Sc₄Hf₃Zr₃Co₄ [P-1] was studied in mBEEF, where its calculated band gap E_g equals 0.00 eV.